DFT results

rhombohedral Co8TaZr3(11-26) in R3m
functional: r2SCAN
E_surf: 2.40 J/m²

tetragonal CuNiZr4 in I422
functional: r²SCAN, intrinsic part, bands filled at 300 K
r2SCAN spin Hall conductivity with spin polarization parallel to the spin current: 101 ħ/e S/cm
spin Hall conductivity σ_SH from the r2SCAN meta-GGA: 184 ħ/e S/cm

beta-Ga2O3
functional: r2SCAN
interband spacing to the next-higher band at the electron band edge: 3.38 eV
smallest energy separation to the next band among states near the valence band maximum: 0.18 eV
hole effective mass in the lightest direction: 2.41 m0
highest hole effective mass in any crystal direction: 6.34 m0
abs(E_v↑ − E_v↓): 0.00 eV
energy separation between the highest and second-highest valence bands at the VBM k-point: 0.52 eV

tetragonal ZnThAsN in P4/nmm, temperature: 300, grain: 20
functional: r2SCAN
r2SCAN BTE lattice thermal conductivity along c at 300 K: 2.27 W/m-K